According to DFT (LDA), B substituting for Al (site 3 of 3) in InGa4Al3N8 (Cm) (1 in 9) (remark: doubtful: it includes the strain energy of another functional's geometry) has an energy of substitution of 2.2 eV.

At the DFT-HSE06 level, neutral antisite tantalum on the nickel sublattice (Ta$_\text{Ni}$) in TaNiGe (P-62m) (27-atom cell, from the pure elements) (remark: doubtful: it includes the strain energy of another functional's geometry) shows a formation energy of 0.3 eV.

According to r2SCAN+D3(BJ)-ATM, zirconium at the scandium position (Zr$_\text{Sc}$) in NaScP$_2$S$_6$ (Fdd2) (1 in 4) has a net spin magnetization integrated over the cell of 1 μB and a max. atomic spin moment m$_s$ of 0.496 μB.

At the DFT-HSE06 level, a neutral Br-on-P antisite in Zn2PBr (I-42d) (32-atom cell, from the pure elements) (remark: doubtful: it includes the strain energy of another functional's geometry) shows a formation energy of 3.3 eV.